Computed values

Formula, Space group, System, Method, Result
HfPtSi, "F-43m, cubic", -1% (110) biaxial strain, MS2, calculated band-gap energy 1.25 eV
Al2Cu, "P-3m1, trigonal", +1% (0001) biaxial strain, PET-OMat-S (machine-learned potential), strain energy 1.467 meV per atom; mean in-plane stress σ_∥ (positive = tensile) 1.550 GPa
Pb5SSeTe3, "I4mm, tetragonal", uniaxial [001] strain of +0.8%, PBE, mean atomic volume 33.1 Å3/atom
GaAl3B2As6, Cm, -0.5% biaxial strain in the (001) plane, revPBE, electron effective mass m* 0.22 m_e